Simulation summary

ZnMoO₄, Cd on the Zn site (CdZn) in a sheet, 1 in every 6 substituted by DFT-PBEsol (remark: doubtful) -> ionization potential 7.48 eV